Calculated properties

1. amorphous SiO2 with 4.1 OH per nm², C atom (in a molecule with no bond to the surface; bonded to H, 2 C and Hf; one of 8 alike) of intact adsorbed Hf(MeCp)2Me(OMe), coverage 0.69 per nm²: r2SCAN+rVV10 (remark: one small patch, and a learned potential made the glass; the surface is metastable, as it has a lower form) bond length C-H 1.08 Å, shortest bond length C-C 1.41 Å, longest bond length C-C 1.42 Å, bond length C-Hf 2.55 Å, height above the adsorbate-free surface's top heavy atom 1.3 Å